Computed values

With MACE-MPA-0 (machine-learned potential), we obtain for Li5IrO4 [C2/m, monoclinic] a shear modulus (Hill average) of 38.05 GPa, a Young's modulus (Hill average) of 96.91 GPa, a Poisson's ratio (Hill average) of 0.274, a longitudinal speed of sound in a polycrystal of 5.164 km/s, a transverse speed of sound in a polycrystal of 2.883 km/s and an elastic Debye temperature of 435.6 K.
With DFT-PBEsol, we obtain for CaZrWO6 [P312, trigonal] a shear modulus (Hill average) of 50.16 GPa, a Young's modulus (Hill average) of 130.1 GPa, an elastic constant C11 of 254.0 GPa, an elastic constant C12 of 132.3 GPa, an elastic constant C13 of 57.73 GPa and an elastic constant C33 of 101.5 GPa.
Calculations on NbPd5Si [P4/mmm, tetragonal] with PET-OMat-S (machine-learned potential) yield a shear modulus (Hill average) of 57.70 GPa, a Young's modulus (Hill average) of 155.8 GPa, an elastic constant C11 of 224.0 GPa, an elastic constant C12 of 149.5 GPa, an elastic constant C13 of 140.9 GPa and an elastic constant C33 of 244.7 GPa.
With SevenNet-l3i5+D3(BJ) (machine-learned potential), we obtain for Bi2TaNbO8 [P2/c, monoclinic] a shear modulus (Hill average) of 32.42 GPa, a Young's modulus (Hill average) of 89.50 GPa, a Poisson's ratio (Hill average) of 0.381, a longitudinal speed of sound in a polycrystal of 4.838 km/s, a transverse speed of sound in a polycrystal of 2.125 km/s and an elastic Debye temperature of 284.6 K.
With SevenNet-l3i5 (machine-learned potential), we obtain for CoIr2Si4 [C2/m] a shear modulus (Hill average) of 61.87 GPa, a Young's modulus (Hill average) of 165.6 GPa, a Poisson's ratio (Hill average) of 0.338, a longitudinal speed of sound in a polycrystal of 5.181 km/s, a transverse speed of sound in a polycrystal of 2.562 km/s and an elastic Debye temperature of 355.4 K.
With PET-OMat-S (machine-learned potential), we obtain for RbLiMoO4 [P63] (remark: doubtful: the cell is unstable against strain in DFT) a shear modulus (Hill average) of 7.88 GPa, a Young's modulus (Hill average) of 21.13 GPa, an elastic constant C11 of 35.74 GPa, an elastic constant C12 of 13.89 GPa, an elastic constant C13 of 13.05 GPa and an elastic constant C33 of 49.92 GPa.
With EAM (force field), we obtain for Ni3AgCu2Al2 [Pmmm, orthorhombic] a shear modulus (Hill average) of 27.46 GPa, a Young's modulus (Hill average) of 75.27 GPa, a Poisson's ratio (Hill average) of 0.371, a longitudinal speed of sound in a polycrystal of 4.354 km/s, a transverse speed of sound in a polycrystal of 1.974 km/s and an elastic Debye temperature of 276.9 K.
Experimentally, MgGeO3 (ilmenite structure, R-3) has a longitudinal speed of sound of 7.97 km/s (polycrystal) and a transverse speed of sound of 4.21 km/s (polycrystal). Calculations on post-perovskite MgGeO3 [Cmcm] with DFT-PBEsol yield a shear modulus (Hill average) of 73.12 GPa, a Young's modulus (Hill average) of 193.3 GPa, a Poisson's ratio (Hill average) of 0.322, a longitudinal speed of sound in a polycrystal of 7.303 km/s and a transverse speed of sound in a polycrystal of 3.740 km/s.
With DFT-PBEsol, we obtain for CaCdCu4O6 [P21/m] (remark: doubtful: the k-mesh, or the interpolation on it, may be too coarse) a shear modulus (Hill average) of 31.51 GPa and a Young's modulus (Hill average) of 83.40 GPa.
With SevenNet-l3i5 (machine-learned potential), we obtain for BaSr4La4 [I4/mmm, tetragonal] a shear modulus (Hill average) of 4.31 GPa, a Young's modulus (Hill average) of 12.10 GPa, an elastic constant C11 of 28.58 GPa, an elastic constant C12 of 13.07 GPa, an elastic constant C13 of 19.54 GPa and an elastic constant C33 of 24.79 GPa.
With EAM (force field), we obtain for TaPd8 [I4/mmm, tetragonal] a shear modulus (Hill average) of 33.05 GPa, a Young's modulus (Hill average) of 93.11 GPa, an elastic constant C11 of 227.0 GPa, an elastic constant C12 of 108.2 GPa, an elastic constant C13 of 168.8 GPa and an elastic constant C33 of 196.3 GPa.
Calculations on Ag2AlGaSSe3 [P1, triclinic] with DFT-r2SCAN yield a shear modulus (Hill average) of 17.88 GPa, a Young's modulus (Hill average) of 48.30 GPa, a Poisson's ratio (Hill average) of 0.351, a longitudinal speed of sound in a polycrystal of 3.913 km/s and a transverse speed of sound in a polycrystal of 1.876 km/s.
Measurements on Ge (Fd-3m) find a shear modulus of 54.8 GPa, a Young's modulus of 138 GPa, a C11 of 129 GPa (diamond), a C12 of 48.2 GPa (single crystal, 298 K, adiabatic) and a C44 of 66.7 GPa (cubic, single crystal). Calculations on diamond-cubic Ge with DFT-r2SCAN yield a shear modulus (Hill average) of 54.12 GPa, a Young's modulus (Hill average) of 129.5 GPa, an elastic constant C11 of 125.4 GPa, an elastic constant C12 of 43.92 GPa and an elastic constant C44 of 65.44 GPa.
Calculations on ZrNi2Cd5 [I4/mmm, tetragonal] with MACE-MPA-0 (machine-learned potential) yield a shear modulus (Hill average) of 26.69 GPa, a Young's modulus (Hill average) of 72.01 GPa, an elastic constant C11 of 136.9 GPa, an elastic constant C12 of 26.38 GPa, an elastic constant C13 of 74.26 GPa and an elastic constant C33 of 92.89 GPa.
With DFT-PBEsol, we obtain for Ca2MgAsN [P4/mmm] a shear modulus (Hill average) of 59.95 GPa, a Young's modulus (Hill average) of 140.9 GPa, an elastic constant C11 of 157.1 GPa, an elastic constant C12 of 17.47 GPa, an elastic constant C13 of 35.22 GPa and an elastic constant C33 of 161.1 GPa.
With DFT-r2SCAN, we obtain for SiGe [Pmma] a shear modulus (Hill average) of 62.80 GPa, a Young's modulus (Hill average) of 151.1 GPa, a Poisson's ratio (Hill average) of 0.203, a Vickers hardness (empirical estimate) of 9.483 GPa, a longitudinal speed of sound in a polycrystal of 6.558 km/s and a transverse speed of sound in a polycrystal of 4.003 km/s.